First-principles data

We ran r2SCAN on Zr3FeAu (Fmmm) and found that its shortest Zr–Fe bond length is 2.53 Å and its shortest Au–Au distance is 2.60 Å.

We ran r2SCAN on Ta$_2$Pd$_6$Pt (C2/m) and found that its DOS(E$_F$) (with SOC) is 0.49 per eV per atom.

We ran r2SCAN on Ba(ClO$_3$)$_2$·H$_2$O (C2/c) and found that its elastic constant C$_{44}$ is 20.8 GPa, its elastic constant C$_{55}$ is 14.3 GPa, its elastic constant C$_{66}$ is 12.6 GPa, its elastic constant C$_{15}$ is 3.2 GPa, its elastic constant C$_{25}$ is -2.6 GPa and its elastic constant C$_{35}$ is 2.2 GPa.

When Ba$_2$TaO$_4$ (I4/mmm) is calculated with r²SCAN+rVV10, the elastic constant C$_{11}$ is 206 GPa, the elastic constant C$_{12}$ is 15.2 GPa, the elastic constant C$_{13}$ is 6.5 GPa, the elastic constant C$_{33}$ is 25.4 GPa, the elastic constant C$_{44}$ is 1.5 GPa and the elastic constant C$_{66}$ is 41.5 GPa.

When TlV2SbO8 (Pnma) is calculated with r2SCAN, the electron effective mass along [010] is 1.4 m_0, the electron effective mass along the a axis is 10 m_0 and the conduction-band effective mass along c is 15 m_0.

We ran r2SCAN on ordered Hf$_{0.5}$Zr$_{0.5}$Fe$_2$ (F$\bar{4}$3m) and found that its calculated bandgap energy is 0.00 eV.

We ran r²SCAN+rVV10 on monoclinic Ga2TeSeS (Cc) and found that its effective mass of holes at 5° to the c-axis is 0.46 m_0, its hole effective mass at 5° from the normal to the bc plane is 1.8 m_0 and its b-axis hole mass m$_h$,b is 1.9 m_0.

When V14MoAu (P4/mmm) is calculated with r2SCAN, the logarithmic volume derivative of the magnetic moment is 9.74 and the modulus of hydrostatic compression is 171 GPa.

We ran r2SCAN on TiCrB$_4$ (Immm) and found that its shortest B–B distance is 1.73 Å, its shortest Cr–B bond length is 2.33 Å and its shortest Ti–B bond length is 2.33 Å.

We ran r2SCAN on VMnP (Pnma) and found that its ω$_p$ is 2.87 eV, its v$_F$,rms is 2.54 ×10⁵ m/s, its resistivity–mean free path product (ρλ) is 16.1 ×10⁻¹⁶ Ω m², its min. plasma freq. is 2.78 eV, its maximum plasma frequency is 3.03 eV and its ρλ along the most favorable axis is 14.0 ×10⁻¹⁶ Ω m².

When Ca2AuP (Fm-3m) is calculated with r²SCAN shifted to the HSE06 gap with spin–orbit coupling, the 589 nm absorption coefficient due to k-conserving transitions is 61 per μm and the limiting efficiency of a 0.5-micrometre-thick solar cell based on the direct absorption spectrum is 1.3 %.

We ran r2SCAN on Zr2Ir3In2 (R-3m) and found that its ε″ (interband, 0.5 eV) is 21, its ε″ (interband, 0.75 eV) is 26, its ε″ (interband, 1 eV) is 30, its ε″ (interband, 1.25 eV) is 23, its ε″ (interband, 1.5 eV) is 18 and its ε″ (interband, 2 eV) is 18.

When Rb$_3$Mn$_2$SnCl$_9$ (P$\bar{3}$m1) is calculated with r²SCAN+U+rVV10, the in-plane (ab) electron effective mass is 0.81 m_0 and the conduction-band effective mass along c is 1.0 m_0.

When Ca$_3$Tl (Fm$\bar{3}$m) is calculated with r2SCAN, the CIELAB lightness L* is 84, the a* coordinate in CIELAB color space is 2, the CIELAB yellow-blue coordinate b* is 0.00 and the CIELAB chroma is 2.

When AlTi$_4$N$_2$S (P$\bar{6}$m2) is calculated with r2SCAN, the volume is 12.6 Å³/atom.

We ran r2SCAN on ZrPdP (P$\bar{6}$2m) and found that its product of resistivity and electron mean free path along the least favourable axis is 19.1 ×10⁻¹⁶ Ω m².

We ran r2SCAN on PbYCuSe2S (Cmcm) and found that its 4p orbital population per Se atom (occupied states) is 4.7, its normalized first moment of the occupied Se 4p projected density of states about the VBM is -2.47 eV, its 3p orbital population per S atom (occupied states) is 4.8 and its normalized first moment of the occupied S 3p projected density of states about the VBM is -3.22 eV.

We ran r²SCAN+rVV10 on TlHgNbBr$_6$ (P$\bar{3}$1c) and found that its shortest Nb–Br bond length is 2.54 Å, its shortest Tl–Br bond length is 3.25 Å and its shortest Hg–Br bond length is 3.31 Å.

When Sc5Ni4Ir (P4/mmm) is calculated with r2SCAN (remark: metallic, and in good metals electrons carry most of the heat), the bulk/shear modulus ratio is 2.32, the P-wave velocity V$_P$ is 5.40 km s⁻¹, the S-wave velocity V$_S$ is 2.83 km s⁻¹, the Debye velocity is 3.16 km s⁻¹, the Debye temperature T$_D$ is 375 K and the κ$_{min}$ is 0.98 W m-1 K-1.

When Ag8In2Ga3 (P2/m) is calculated with r2SCAN, the mean Bader atomic volume of silver is 18.9 Å3, the mean Bader atomic volume of indium is 20.2 Å3 and the mean Bader atomic volume of gallium is 16.2 Å3.

When MnFeCo2Ga4 (C2/m) is calculated with r2SCAN, the volume is 12.8 Å³/atom.

We ran r2SCAN on Ca$_2$Ga$_3$ (Fdd2) and found that its 4s orbital population per Ga atom (occupied states) is 1.3, its occupied Ga 4s band center relative to the Fermi level is -5.95 eV, its 4p orbital population per Ga atom (occupied states) is 2.6 and its occupied Ga 4p band center relative to the Fermi level is -2.32 eV.

We ran r2SCAN on La8PdAg2 (C2/m) and found that its E$_{form}$ is -0.24 eV per atom.

When K2LiAgTe2 (Ibam) is calculated with r²SCAN+rVV10, the electron DOS effective mass is 0.23 m_0, the effective density of states for electrons at T = 300 K is 2.8e+18 per cm³, the spacing of the two lowest CBs is 0.50 eV, the hole effective mass m$_h$* is 0.94 m_0, the density of states effective mass of holes is 1.6 m_0 and the valence band effective density of states N$_v$ at 300 K is 4.9e+19 per cm³.